[DFT-HSE06] Sr2CaV2O7 (space group Amm2): D(E) averaged from about 0.4 eV below to about 0.4 eV above EF = 0.227 states/eV per atom
[r²SCAN+rVV10] MnRu4FeGa2 (space group No. 123), substitutional Si impurity at the Ga site (site 1 of 2), substitution level 1/8: D(E) averaged from about 0.4 eV below to about 0.4 eV above EF = 0.594 states/eV per atom, total spin magnetic moment of the cell = 22.37 Bohr magnetons, maximum spin magnetic moment on a single atom = 3.132 Bohr magnetons
[DFT-r2SCAN] BaCaMgAu2 (space group No. 119), substitutional Zn impurity at the Mg site, substitution level 1/5: D(E) averaged from about 0.4 eV below to about 0.4 eV above EF = 0.588 states/eV per atom
[DFT-PBEsol] CaAg2 (space group Imma), Zr substituting for Ca, 1 in 8: D(E) averaged from about 0.4 eV below to about 0.4 eV above EF = 0.534 states/eV per atom
[DFT-PBEsol] Hf3Mo2Pd (space group No. 65), neutral Mo on the Pd site, 24-atom host supercell: D(E) averaged from about 0.4 eV below to about 0.4 eV above EF = 1.077 states/eV per atom
[DFT-PBEsol] Lu5Si3O (space group No. 69), neutral O vacancy defect, 36-atom host supercell: D(E) averaged from about 0.4 eV below to about 0.4 eV above EF = 0.677 states/eV per atom
[vdW-DF] Ni4CuIn (space group No. 216) (remark: not the ground state; doubtful): D(E) averaged from about 0.4 eV below to about 0.4 eV above EF = 0.980 states/eV per atom
[DFT-HSE06] BaIn2Sb (space group No. 99), neutral Sb vacancy defect, 32-atom host supercell: D(E) averaged from about 0.4 eV below to about 0.4 eV above EF = 0.292 states/eV per atom
[DFT-HSE06] La2Ni4GeP3 (space group Cmm2): D(E) averaged from about 0.4 eV below to about 0.4 eV above EF = 0.319 states/eV per atom
[DFT-r2SCAN] YPdGe2 (space group No. 12), substitutional Pt impurity at the Pd site, substitution level 1/8 (remark: doubtful: the cells may differ in a second way, such as a distortion that only some of them made, so their differences needn't come from the stated change): D(E) averaged from about 0.4 eV below to about 0.4 eV above EF = 0.302 states/eV per atom
[BEEF-vdW] SrCu2O3 (space group Cmmm), Sc substituting for Cu, 1 in 12: D(E) averaged from about 0.4 eV below to about 0.4 eV above EF = 0.311 states/eV per atom
[rMS-RPBEl] Nb2Zn3Ga (space group No. 166), neutral Ga on the Nb site, 24-atom host supercell: D(E) averaged from about 0.4 eV below to about 0.4 eV above EF = 0.449 states/eV per atom
[SCAN+rVV10] Ti3NbC2N2 (space group No. 6), substitutional W impurity at the Nb site (next to 4 C and 2 N), substitution level 1/4: D(E) averaged from about 0.4 eV below to about 0.4 eV above EF = 0.342 states/eV per atom
[BLYP] Cr3Si-type triniobium aluminide, substitutional Mg impurity at the Nb site, substitution level 1/24: D(E) averaged from about 0.4 eV below to about 0.4 eV above EF = 1.075 states/eV per atom
[DFT-HSE06] ordered LuSe0.5S0.5 (space group No. 123): D(E) averaged from about 0.4 eV below to about 0.4 eV above EF = 0.353 states/eV per atom, ΔH_mix relative to LuS (Fm-3m) and LuSe (Fm-3m) = 28.14 meV per atom
[DFT-PBEsol] Sc4AgCu (space group No. 123), substitutional Cd impurity at the Cu site, substitution level 1/4: D(E) averaged from about 0.4 eV below to about 0.4 eV above EF = 1.317 states/eV per atom, electron spin polarization in an energy window around EF = 5.75 %, maximum spin magnetic moment on a single atom = 0.312 Bohr magnetons